First-principles data

Ba2TiSnO6 (P4mm), -1.5% uniaxial strain along [110] | PET-MAD-S 1.6+D3(BJ) (machine-learned potential) | ΔE vs. the undeformed cell: 2.418 meV/atom | longitudinal stress in uniaxial tension (+) or compression (−): -3.929 GPa
Na4MgTe2Cl2 (I4/mmm, no. 139), -2.25% uniaxial strain along [110], other dimensions held | GGA-PBE | ΔE vs. the undeformed cell: 2.418 meV/atom | longitudinal stress in uniaxial tension (+) or compression (−): -1.338 GPa
Y3Sc2AlN6 (P3m1, no. 156), -3% biaxial strain in the (0001) plane | MACE-MPA-0 (machine-learned potential) | ΔE vs. the undeformed cell: 31.16 meV/atom | average in-plane stress (tensile positive): -13.70 GPa
Ga2AlPAs2 (I-4m2), +2% biaxial strain in the (001) plane | GGA-PBE | ΔE vs. the undeformed cell: 5.992 meV/atom | average in-plane stress (tensile positive): 2.140 GPa
YSi2NbO8 (I-4), -3.6% biaxial strain in the (001) plane, other dimensions held | GGA-PBE | ΔE vs. the undeformed cell: 50.72 meV/atom | average in-plane stress (tensile positive): -23.50 GPa
TiSiC2 (P3m1, no. 156), -1.6% uniaxial strain along [11-20] | GGA-PBEsol | ΔE vs. the undeformed cell: 2.923 meV/atom | longitudinal stress in uniaxial tension (+) or compression (−): -4.736 GPa
SnSi3 (P-4m2, no. 115), +3% biaxial strain in the (001) plane | GGA-PBE | ΔE vs. the undeformed cell: 15.81 meV/atom | average in-plane stress (tensile positive): 3.418 GPa
WS2, nanosheet, +0.5% uniaxial strain along a shortest lattice vector | r²SCAN | ΔE vs. the undeformed cell: 0.296 meV/atom | uniaxial membrane stress (negative in compression): 0.725 N/m
δ′-Ti2N, +2% biaxial strain in the (001) plane, other dimensions held | PET-OMAD-S (machine-learned potential) | ΔE vs. the undeformed cell: 13.88 meV/atom | average in-plane stress (tensile positive): 8.684 GPa
HfZrNb2O8 (P-4m2), +1.5% biaxial strain in the (001) plane | GGA-PBE | ΔE vs. the undeformed cell: 8.169 meV/atom | average in-plane stress (tensile positive): 8.091 GPa
B1 PbTe, -1% biaxial strain in the (001) plane | PET-OMat-S (machine-learned potential) | ΔE vs. the undeformed cell: 2.202 meV/atom | average in-plane stress (tensile positive): -1.017 GPa
CoFe (P-3m1, no. 164), -1.5% biaxial strain in the (10-10) plane | EAM (force field) | ΔE vs. the undeformed cell: 3.159 meV/atom | average in-plane stress (tensile positive): -3.099 GPa